We ran PBEsol on orthorhombic PdPtTa2 (space group Cmmm) (biaxially strained by +1.5% in the (001) plane) and found that its cell volume per atom is 16.2 Å³ per atom. When MgLaMn2Al (space group I-4m2) is calculated with PET-OMat-S (machine-learned potential) (remark: doubtful: it relaxed to a cell whose proportions differ from the given one's by over 8%), the cell volume per atom is 20.9 Å³ per atom. We ran PBEsol on tetragonal InTa3 (space group P4/mmm) and found that its cell volume per atom is 18.4 Å³ per atom. When rhombohedral Ge9C (space group R3m) (under uniaxial strain of +1.6% in the [0001] direction) is calculated with vdW-DF-cx, the cell volume per atom is 21.5 Å³ per atom. When tetragonal Zn2Ni3W (space group P4/mmm) is calculated with optB88-vdW, the cell volume per atom is 12.5 Å³ per atom. When orthorhombic Au2Cs3Br (space group Immm) (at a pressure of 1 GPa) is calculated with PET-OMat-S (machine-learned potential), the cell volume per atom is 46.5 Å³ per atom. We ran PBEsol on rhombohedral Zn2Be2MgTe5 (space group R3m) and found that its cell volume per atom is 26.5 Å³ per atom. We ran HSE06 on WS3 (space group Im-3) and found that its cell volume per atom is 18.6 Å³ per atom. We ran r2SCAN+D3(BJ) on monoclinic TiZrHfS6 (space group Cm) (under uniaxial strain of -2.4% in the [010] direction) and found that its cell volume per atom is 21.1 Å³ per atom. We ran PBEsol on tetragonal Rh5Ag2 (space group I4/mmm) and found that its cell volume per atom is 14.4 Å³ per atom. We ran r2SCAN+D3(BJ) on B2Cl3I3 (space group P-6) (at 1 GPa) and found that its cell volume per atom is 31.2 Å³ per atom. When trigonal Al2Ta3Ti3C4 (space group P3m1) is calculated with PET-MAD-S 1.6 (machine-learned potential), the cell volume per atom is 12.9 Å³ per atom.